DFT results

When carbon replacing nitrogen (C_{N}) in Ge₃N₄ (space group I4̄3d) (1 out of 16) is calculated with DFT (PBEsol), the calculated largest Eg near the Fermi energy is 0.705 eV and the calculated gap between the highest occupied and lowest unoccupied levels is 0.705 eV.
We ran r2SCAN meta-GGA on Sc substituting for Ti in TiNbSiGe (space group Cm) (1 in 8) (remark: doubtful: it includes the strain energy of another functional's geometry) and found that its substitutional energy is 0.00 eV.
When D03-ordered CoFe₃ is calculated with DFT (PBE), the Poisson's ratio (Hill) is 0.286, the longitudinal wave speed cL in a polycrystal is 6.221 km/s, the transverse acoustic velocity vT in polycrystalline form is 3.404 km/s and the elastic Debye temperature θD is 500.5 K.
When the (001) surface of Ge (space group P43212) (7.2 Å film, hydrogen-capped) is calculated with DFT (PBE), the centre-to-centre vertical distance between the film's highest and lowest atoms other than hydrogen is 5.692 Å and the minimum interatomic distance excluding H atoms is 2.443 Å.
We ran PET-OMat-S (machine-learned potential) on AlFe₆AsN₂ (space group I4̄2m) and found that its Hill-averaged shear modulus GH is 69.53 GPa, its polycrystalline Young's modulus (Hill) is 177.4 GPa, its elastic modulus C11 is 236.6 GPa, its elastic modulus C12 is 77.33 GPa, its elastic modulus C13 is 77.88 GPa and its elastic modulus C33 is 247.9 GPa.
When the (100) surface of ε-Cu3Sb (space group Pmmn) (4.3 Å film) is calculated with PW91 (remark: doubtful: it includes the strain energy of another functional's geometry), the specific surface energy is 0.98 J/m^2.
We ran RPBE on an ultrathin sheet of SnGeSeTe (space group Pm) (2 ML) (remark: doubtful) and found that its valence band maximum below the vacuum level is 3.44 eV.
We ran r2SCAN meta-GGA on a (112̄0)-oriented surface of Si₂CGe (space group P3m1) (5.2 Å thick) and found that its calculated bandgap is 0.00 eV.
When a (101)-oriented surface of iron boride (Fe₂B) (space group I4/mcm) (4.8 Å thick) is calculated with DFT (PBEsol), the specific surface energy is 3.15 J/m^2.
We ran DFT (PBEsol) on iron arsenide (Fe₂As) (space group P4/nmm) and found that its E_f is -0.13 eV per atom.
We ran r2SCAN meta-GGA on chromium niobium sulfide (CrNbS₄) (space group P6̄m2) (remark: doubtful: a missing or small moment may come from starting with too little spin, or none) and found that its DOS within ~0.4 eV of EF is 0.465 states/eV per atom.
When the (10-10) surface of wurtzite AlP (space group P63mc) (6.7 Å film) is calculated with HSE06 hybrid DFT, the calculated Eg^dir is 2.903 eV. Experimentally, bulk AlP (F-43m) has a smallest direct gap of 3.6 eV (298 K, at zone centre).
We ran DFT (PBE) on a (101̄0)-oriented surface of mercury zinc selenide (HgZnSe₂) (space group P6₃mc) (3.7 Å thick) and found that its average nearest-neighbor distance is 2.464 Å, its slab thickness d between the centres of the outermost atoms is 2.674 Å and its minimum distance between any two atoms is 2.401 Å.
When AuNiSb2 (space group P-3m1) is calculated with PET-OMat-S (machine-learned potential), the Hill-averaged shear modulus GH is 29.56 GPa, the polycrystalline Young's modulus (Hill) is 80.14 GPa, the elastic modulus C11 is 133.7 GPa, the elastic modulus C12 is 68.50 GPa, the elastic modulus C13 is 66.86 GPa and the elastic modulus C33 is 162.1 GPa.
We ran DFT (PBEsol) on a (010)-oriented surface of Ta-Nb-Al compound TaNbAl₆ (space group C2/m) (7.7 Å thick) and found that its average nearest-neighbor distance is 2.690 Å, its slab thickness d between the centres of the outermost atoms is 5.793 Å and its minimum distance between any two atoms is 2.658 Å.
We ran PET-OMAD-S (machine-learned potential) on a (101̄0)-oriented surface of La-Y compound LaY (space group P6₃/mmc) (9.6 Å thick) and found that its specific surface energy is 0.67 J/m^2.